r2SCAN+U and HSE06 predicts that CoWP2O8 (space group P21/m) has a static relative permittivity of 7.2.

DFT (r2SCAN) gives LiK3Si4 (space group Pnma) a static relative permittivity of 11.3.

r2SCAN and r2SCAN+rVV10 predicts that GaIn2F5 (space group C2/c) has a static relative permittivity of 21.7.

r2SCAN and r2SCAN+rVV10 predicts that NaAlI4 (space group Pnma) has a static relative permittivity of 6.5.

DFT (r2SCAN) predicts that HoLiSe2 (space group R-3m) has a static relative permittivity of 18.9.

r2SCAN+U+rVV10 and HSE06 predicts that CoSb2O3Br2 (space group P-1) has a static relative permittivity of 11.1.

r2SCAN and r2SCAN+rVV10 gives MgSb2Se4 (space group C2/m) a static relative permittivity of 20.6.

r2SCAN and r2SCAN+rVV10 gives AgTlTe (space group Pnma) a static relative permittivity of 38.0.

r2SCAN+U and HSE06 predicts that MoVCrO7 (space group P-1) has a static relative permittivity of 8.0.

DFT (r2SCAN) predicts that ZrSc2CaO6 (space group R3) has a static relative permittivity of 17.5.

r2SCAN and r2SCAN+rVV10 gives CuAu-I AlInAs2 a static relative permittivity of 12.2.

DFT (r2SCAN) gives Li6AsS5I (space group Cc) a static relative permittivity of 7.7.

DFT (r2SCAN) predicts that Cu3TaTeSe3 (space group R3m) has a static relative permittivity of 7.3.

DFT (r2SCAN) gives CuTmS2 (space group Pnma) a static relative permittivity of 14.2.

DFT (r2SCAN) gives Na3BeAlSi2O8 (space group P21212) a static relative permittivity of 5.7.

DFT (r2SCAN) predicts that Ca2AgGaF8 (space group Cmmm) has a static relative permittivity of 7.7.